r²SCAN + a Boltzmann-Landauer line model gives a polycrystalline C11b WSi2 interconnect line with a 1 nm nonconducting liner (trench twice as deep as wide, 295 K, diffuse walls, no grain boundaries) (remark: not checked against measurements; some of the line model's inputs missed their lab checks) an interconnect line resistance per unit length, trench width 12 nm of 2100 Ω/μm.